DFT results

- Co2Al5 (space group #194), substitutional Ti impurity at the Al site (TiAl) (next to 6 Al and 6 Co), 1 in 20: WC (remark: doubtful: it includes the strain energy of another functional's geometry) substitutional energy 0.18 eV
- Hf2Zr4FeSn2 (space group #38): r2SCAN heat of formation -0.33 eV/atom
- BaLaAgS3 (space group Cmcm), Cl substituting for S (5-fold site), 1 in 18: HSE06 calculated largest spacing between adjacent energy levels near the Fermi level 2.549 eV, calculated ε(lowest unoccupied) − ε(highest occupied) 0.000 eV
- Rh2PtIn (space group #139), neutral In on the Pt site (InPt), 32-atom cell, from the pure elements: PBEsol ΔEf -0.62 eV
- LaPdSn (space group #189), (10-10) surface, 13.1 Å film: r2SCAN workfunction 2.69 eV
- SrPtAuAl5 (space group #44), (100) surface, 10.3 Å film: r2SCAN calculated bandgap energy 0.00 eV
- V5Au (space group Cmmm), neutral Au vacancy, 24-atom cell, Au-rich: HSE06 (remark: doubtful: it includes the strain energy of another functional's geometry) ΔEf 2.65 eV
- SnGeSSe3 (space group #12), neutral Se vacancy defect (VSe) (site 3 of 3), 24-atom cell: r2SCAN+D3(BJ) mean radial shift ⟨Δr⟩ of the defect's first neighbours (negative if inward) 0.110 angstrom, largest host-atom relaxation distance 0.365 angstrom
- Mg3In2Ge3N8 (space group #81), substitutional Al impurity at the Ge site (AlGe) (site 2 of 2), 1 in 6: rev-vdW-DF2 calculated largest spacing between adjacent energy levels near the Fermi level 1.653 eV, calculated ε(lowest unoccupied) − ε(highest occupied) 0.000 eV
- MnPt7 (space group #139), neutral interstitial O (O_i), 32-atom cell: r2SCAN (remark: doubtful) net spin magnetization integrated over the cell 0.415 μ_B
- RuB (space group P63/mmc): HSE12s mean density of states in a window of roughly ±0.2 eV centred on EF 0.196 states/eV per atom, ⟨vF⟩ 8.646 10⁵ m/s
- Ru5CoAl6 (space group #123), neutral Ru vacancy defect (VRu) (site 2 of 3), 24-atom cell: r2SCAN mean density of states in a window of roughly ±0.4 eV centred on EF 0.665 states/eV per atom
- Sr2Cu6As5 (space group #139), (101) surface, 4.1 Å film: TASK workfunction 3.25 eV
- FePt3Ni2 (space group #2): r2SCAN magnetic moment per atom 0.99 μB per atom
- silver sulphide (Ag2S) (space group #19), (001) surface, 10.6 Å film: PBEsol+D3 (remark: doubtful: it includes the strain energy of another functional's geometry) surface energy σ 1.06 J m-2
- Ba4GeTeI2 (space group #10), substitutional N impurity at the Ge site (NGe), 1 in 4: PBEsol+D3(BJ) (remark: doubtful: it includes the strain energy of another functional's geometry) substitutional energy 0.00 eV
- PdAuIn2 (space group P-3m1), (10-10) surface, 10.9 Å film: BLYP mean density of states in a window of roughly ±0.2 eV centred on EF 0.496 states/eV per atom
- V4CuTe8 (space group #216): PBEsol bulk modulus 59 GPa
- A15 Nb3Sn (space group Pm-3n), Na substituting for Sn, 25% Na: r2SCAN mean density of states in a window of roughly ±0.4 eV centred on EF 1.125 states/eV per atom
- YSc2InN4 (space group #47), substitutional Ge impurity at the In site (GeIn), 1 in 4: optB88-vdW substitutional energy 0.92 eV
- ZrMoO5 (space group C2/c): r2SCAN electron effective mass 1.12 mₑ
- Bi2SSeI2, substitutional Cl impurity at the I site (ClI) (site 2 of 2) in a sheet, 1 in 12: r2SCAN+D3(BJ) (remark: doubtful) valence band maximum below the vacuum level 6.37 eV
- Cs2AgCl (space group #63), neutral Cs vacancy defect (VCs) (7-fold site), 40-atom cell: r2SCAN mean radial shift ⟨Δr⟩ of the defect's first neighbours (negative if inward) 0.070 angstrom, largest host-atom relaxation distance 0.176 angstrom
- Mg4VO5 (space group #87): PBEsol (remark: not the ground state) heat of formation -2.51 eV/atom
- ZrTa5Mo6 (space group #12), neutral Mo vacancy defect (VMo) (14-fold site), 24-atom cell: HSE06 mean density of states in a window of roughly ±0.4 eV centred on EF 0.802 states/eV per atom
- Sr2MnWO6 (space group P21/c), neutral O vacancy (site 1 of 3), 40-atom cell: r2SCAN (remark: not the ground state) calculated largest spacing between adjacent energy levels near the Fermi level 0.596 eV, calculated ε(lowest unoccupied) − ε(highest occupied) 0.000 eV
- Nb2Ru3Al (space group #123), (110) surface, 8.8 Å film: MACE-MPA-0 (machine-learned potential) surface energy σ 1.97 J m-2
- CrAu12In3 (space group #123), substitutional Ag impurity at the In site (AgIn) (site 1 of 2), 1 in 6: SOGGA mean density of states in a window of roughly ±0.4 eV centred on EF 0.372 states/eV per atom, near-EF spin polarization 2.33 %, net spin magnetization integrated over the cell 8.562 μ_B, largest local magnetic moment (spin contribution) 3.645 μ_B
- Cu4In (space group #74): HSE06 calculated bandgap energy 0.00 eV
- ScInAl2N4 (space group P3m1), (11-20) surface, 8.3 Å film: PBEsol valence band maximum below the vacuum level 4.85 eV
- PdTl2 (space group #140): HSE06 mean density of states in a window of roughly ±0.2 eV centred on EF 0.340 states/eV per atom
- MgSc2MoO6 (space group #146), neutral Sc on the Mo site (ScMo), 40-atom cell: r2SCAN+rVV10 net spin magnetization integrated over the cell 5 μ_B, largest local magnetic moment (spin contribution) 0.969 μ_B